[HSE06] TiNbGeC in P-6m2: volume = 13.6 Å³ per atom
[r2SCAN+SOC] Au2MgTa in I4/mmm, #139: volume = 17.4 Å³ per atom